Computed values

Task: estimate the r2SCAN meta-GGA result for Fe_Co in Al4Ni3Co in P4/mmm (1-in-8 replacement).
Answer: energy of substitution 0.7 eV

Q: What does AM05 give for a neutral Al vacancy (next to 8 Pt) in RuRhPt2Al4 in P4mm (32-atom cell, from the pure elements) (remark: doubtful: it includes the strain energy of another functional's geometry)?
A: The defect formation enthalpy ΔH_f is 1.6 eV.

Task: estimate the r2SCAN meta-GGA result for the (100) surface of K2PdTe2 in Immm (6.0 Å film) (remark: doubtful).
Answer: workfunction 3.6 eV

Q: What does r2SCAN meta-GGA give for As substituting for Sn in Ca2Pt2Sn in C2/m (1 in 6)?
A: The lattice constant a is 9.870 Å, the b-axis lattice constant is 5.708 Å, the length of lattice vector c is 4.429 Å, the mean dopant-site bond length (CN = 4) is 2.640 Å and the change in average atomic volume is -1.295 %.